DFT results

hafnium selenide (Hf<sub>3</sub>Se<sub>2</sub>) (I4/mmm) (+0.5% strain applied along the [110] axis) was studied in rVV10, where its mean density of states in a window of roughly ±0.2 eV centred on E<sub>F</sub> equals 0.336 states/eV per atom, its strain energy equals 0.441 meV atom⁻¹ and its applied uniaxial stress (σ > 0 for tension) equals 1.117 GPa.
Within DFT (PBEsol), B2 CoGa (under biaxial strain of +3% in the (111) plane, other dimensions fixed) is found to have a mean density of states in a window of roughly ±0.2 eV centred on E<sub>F</sub> of 0.768 states/eV per atom, a mean carrier speed at the Fermi energy of 2.526 10⁵ m/s, a strain energy of 28.55 meV atom⁻¹ and a ⟨σ<sub>∥</sub>⟩ (tension positive) of 12.23 GPa.
palladium nickel germanide (PdNiGe) (P4/nmm) was studied in r2SCAN meta-GGA, where its mean density of states in a window of roughly ±0.2 eV centred on E<sub>F</sub> equals 0.153 states/eV per atom, its orientationally averaged unscreened plasma frequency equals 3.404 eV, its intraband plasma energy for polarisation parallel to the basal plane equals 3.469 eV, its c-axis Drude plasma frequency equals 3.270 eV, its ρ × λ (directional average) equals 27.46 10⁻¹⁶ Ω m² and its ρ<sub>0λ</sub> within the basal plane equals 25.74 10⁻¹⁶ Ω m².
lithium gold silicide (Li<sub>2</sub>AuSi) (F-43m) (fixed Li<sub>2</sub>AuGe cell) was studied in DFT-LDA, where its mean density of states in a window of roughly ±0.2 eV centred on E<sub>F</sub> equals 0.271 states/eV per atom and its mean carrier speed at the Fermi energy equals 9.317 10⁵ m/s.
the Sr-Cu compound SrCu (R-3m) was studied in r²SCAN+SOC, where its mean density of states in a window of roughly ±0.2 eV centred on E<sub>F</sub> equals 0.539 states/eV per atom and its mean carrier speed at the Fermi energy equals 5.208 10⁵ m/s.
TaTiSiC<sub>3</sub> (P3m1) was studied in r2SCAN meta-GGA, where its mean density of states in a window of roughly ±0.2 eV centred on E<sub>F</sub> equals 0.476 states/eV per atom.
the Mg-Rh-Cu compound Mg<sub>4</sub>Rh<sub>3</sub>Cu (R-3m) was studied in r2SCAN meta-GGA, where its mean density of states in a window of roughly ±0.2 eV centred on E<sub>F</sub> equals 0.347 states/eV per atom.
the La-Ga-Al compound La<sub>4</sub>Ga<sub>2</sub>Al (R-3m) was studied in BEEF-vdW, where its mean density of states in a window of roughly ±0.2 eV centred on E<sub>F</sub> equals 1.118 states/eV per atom.